compound & theory & remark & result \\
\hline
P21/c Ca3WO6(001) on F-43m AlP(110) & r²SCAN+rVV10 & - & work of separation (WoS) 1.64 J/m²; minimum interfacial distance 1.77 angstrom; interface dipole -2.37 eV \\
W(110) on CdF2(110) (fluorite structure) & r²SCAN+rVV10 & this method failed a lab check: a work of adhesion's change between two substrates & interfacial cleavage energy 1.95 J/m²; W$_{ad}$ (capped at 2γ_metal) 1.95 J/m²; contact angle 120 ° \\
Ni$_5$Ge$_3$(100) grown on MgF$_2$(110) & r²SCAN+rVV10 & this method failed a lab check: work of separation & work of separation (WoS) 0.66 J/m² \\
Sb$_2$Te$_3$ homobilayer & r²SCAN+rVV10 & this method failed a lab check: work of separation & reversible work of separation per unit interface area 0.323 J/m² \\
SrTl(110) grown on LiB$_3$O$_5$(100) & r²SCAN+rVV10 & this method failed a lab check: work of separation & work of separation (WoS) 0.69 J/m² \\
Ni(100) grown on SiS$_2$(010) & r²SCAN+rVV10 & this method failed a lab check: work of separation & work of separation (WoS) 1.81 J/m² \\
Si-terminated Mo$_3$Si(110) covered by Ni(111) & r²SCAN+rVV10 & this method failed its lab check & interfacial cleavage energy 4.05 J/m²; W$_{ad}$ (capped at 2γ_metal) 4.05 J/m²; contact angle 50 ° \\
P-4m2 InGaAs2(001) [zincblende (100)] on P21/c NdSe2(100) & r²SCAN+rVV10 & - & work of separation (WoS) 0.93 J/m²; minimum interfacial distance 2.74 angstrom; interface dipole 0.07 eV \\
I-42m Cu2CdGeTe4(110) on R-3m Ge4As2Te7(0001) & r²SCAN+rVV10 & - & work of separation (WoS) 0.35 J/m²; minimum interfacial distance 2.50 angstrom; interface dipole 0.36 eV \\
SrTiO$_3$(100) grown on RuP$_2$(101) & r²SCAN+rVV10 & - & work of separation (WoS) 1.42 J/m²; minimum interfacial distance 1.67 angstrom; interface dipole -0.80 eV \\
Mo$_3$B$_2$(201) grown on AgAlS$_2$(101) & r²SCAN+rVV10 & this method failed a lab check: work of separation & work of separation (WoS) 1.77 J/m² \\
Cr(100) grown on Y$_2$O$_3$(110) & r²SCAN+rVV10 & this method failed a lab check: work of separation & work of separation (WoS) 1.47 J/m² \\